Calculated properties

RPBE on r²SCAN geometries gives bismuth diffusing by the vacancy mechanism in MoN (molybdenum mononitride) in Pnma (substituting for Mo, with an Mo vacancy partner, cell setting b < c < a) (remark: not checked against measurements; the perfect host can distort, which makes this less sure; a structure wasn't relaxed in its final electronic state; activation energies built on it missed their lab check) a migration barrier (along [010]) of 3.07 eV, a upper bound on the migration barrier (in all three dimensions) of 3.57 eV and a top of the highest hop in which the guest moves (above the lowest guest-vacancy pair) of 0.41 eV.

r²SCAN on r²SCAN+rVV10 geometries gives a Cu atom (in C5HCuF6O2; bonded to 2 O, and to 3 Si of the surface) of the adsorbed product of the step Si-H* + Cu(hfac)2 → Si-Cu(hfac)* + Hhfac on (2×1)-reconstructed Si(100) surface with each dimer atom capped by one H (at a coverage of 0.85/nm²) (remark: the product may have lower forms) a Bader charge of Cu (ground state) of 0.39 e, a Bader charge of Cu (with the core hole, counting its charge) of 0.94 e, a local spin moment of Cu (ground state) of 0.11 μB, a local spin moment of Cu (with the core hole) of 0.04 μB and an adsorbate's gain of Bader electrons with the core hole (which overstates the charge transfer) of 0.35.